Relaxed structures from a DFT study of a free-standing (101) film of 10 cation layers cut from polar orthorhombic (Pca21) ZrO2; polar axis c, bare, faces named by its polarization as cut

They can include metastable forms, forms that only their symmetry keeps from distorting, and reference structures, such as a clean host or a free molecule. Many lattices were held, and may come from another functional. Learned potentials proposed many of the starting structures, and made any amorphous part.

A film (40 O and 20 Zr atoms), relaxed in r2SCAN+rVV10:
60
Lattice="5.0622 0 0 0 7.3253 0 0 0 31.6" pbc="T T F"
O 2.042 5.839 6.98
O 4.637 2.867 7.248
O 2.035 2.003 7.734
Zr 1.049 4.116 7.739
Zr 1.155 0.088 7.752
O 4.825 5.739 7.841
Zr 3.673 2.329 8.929
O 4.692 0.577 9.098
O 2.5 4.21 9.245
O 2.176 7.157 9.463
O 0.002 3.848 9.646
Zr 3.817 5.857 9.557
O 2.731 2.167 10.925
O 0.007 6.119 11.107
Zr 1.458 3.782 11.215
Zr 1.426 0.291 11.384
O 2.593 5.559 11.499
O 0.294 1.948 11.553
O 0.158 4.109 12.85
O 2.749 0.416 12.927
Zr 4.002 2.068 13.058
Zr 3.985 5.721 13.06
O 2.663 3.616 13.195
O 0.207 0.033 13.295
O 0.142 2.241 14.723
O 2.666 5.814 14.676
Zr 1.471 0.156 14.929
Zr 1.443 3.856 14.87
O 2.673 1.826 15.106
O 0.137 5.455 15.074
O 0.14 0.303 16.496
O 2.665 4.002 16.531
Zr 4.003 1.974 16.674
Zr 3.974 5.6 16.734
O 0.132 3.644 16.929
O 2.672 7.215 16.882
O 2.741 2.099 18.308
O 0.133 5.842 18.41
Zr 1.473 0.064 18.549
Zr 1.453 3.736 18.546
O 0.22 1.716 18.673
O 2.69 5.347 18.755
O 2.826 0.185 20.054
O 0.051 3.895 20.102
Zr 3.958 1.846 20.214
Zr 3.991 5.681 20.388
O 2.522 3.327 20.496
O 0.202 7.292 20.677
O 2.534 5.604 21.956
O 4.699 2.301 22.139
Zr 1.281 3.596 22.052
O 5.03 5.246 22.356
O 2.152 1.556 22.518
Zr 1.143 7.125 22.672
O 2.296 3.718 23.766
O 4.563 0.126 23.864
Zr 3.685 2.043 23.853
Zr 3.581 5.341 23.865
O 2.104 6.585 24.354
O 4.578 3.616 24.62
